First-principles data

As6Ca3HfZr2 (C2/m)
functional: HSE06
calculated energy gap: 0.00 eV